Calculated properties

GaSiSe (R-3m), (0001) surface, ending in Se over Ga, from the bulk band edges by r2SCAN+rVV10 => ionization potential (IP) 5.1 eV